DFT results

We ran r2SCAN + spin-orbit coupling on Heusler Ni<sub>2</sub>ZrIn (Fm-3m, #225) (r²SCAN geometry) and found that its product ρλ of resistivity and mean free path (constant mean free path) is 10.7 ×10⁻¹⁶ Ω m².
We ran hybrid DFT (HSE06) on RbIn4 (I4/mmm) (r2SCAN structure) and found that its product ρλ of resistivity and mean free path (constant mean free path, along a) is 17.4 ×10⁻¹⁶ Ω m², its product ρλ of resistivity and mean free path (constant mean free path, along c) is 58.7 ×10⁻¹⁶ Ω m² and its product ρλ of resistivity and mean free path (constant mean free path, from the conductivity's mean over directions) is 22.7 ×10⁻¹⁶ Ω m².